Compound, Space group, Case, Method, Remark, Result
Ta8CuAuGa2, P422, 1 + 1 superlattice, MACE-MPA-0 (machine-learned potential), -, G_Hill 58.30 GPa; VRH-averaged elastic modulus E 160.2 GPa; Hill-averaged Poisson ratio 0.374; longitudinal sound speed in the polycrystalline material 4.391 km/s; polycrystalline transverse sound velocity 1.969 km/s; Debye temperature from elastic wave velocities 257.2 K
Ti3MoCu2, P4/mmm, -, HSE06, doubtful: it includes the strain energy of another functional's geometry, formation energy from the elements -0.02 eV per atom
CsGdSe2, "R-3m, rhombohedral", -, r2SCAN, -, hole effective mass mh* harmonically averaged over directions 0.431 m_e; maximum site-projected spin moment 6.772 Bohr magnetons
LaYMgAl, P4mm, -, PET-OMat-S (machine-learned potential), -, formation energy from the elements -0.26 eV per atom
Cu2MgS4Sn, "P-42m, tetragonal", -, MACE-MPA-0 (machine-learned potential), -, volume per atom 21.1 Å3/atom
ordered GaBiSe0.5S0.5, "Cm, monoclinic", 1 + 1 superlattice, LDA, doubtful: it includes the strain energy of another functional's geometry, formation energy from the elements -0.32 eV per atom
HfMn2Nb, "P4/mmm, tetragonal", -, r2SCAN, -, volume per atom 14.8 Å3/atom
ordered Nb3Te0.5S0.5, "Pm-3, cubic", 1 + 1 superlattice, HSE06, -, volume per atom 17.0 Å3/atom